Computed values

Compound, Space group, Case, Functional, Remark, Theoretical max. energy gap near EF [eV]
Cs2Mn3Te4, Ibam, "neutral V(Cs), 36-atom host supercell", HSE06 hybrid DFT, "not the ground state; doubtful: the k-mesh, or the interpolation on it, may be too coarse", 1.789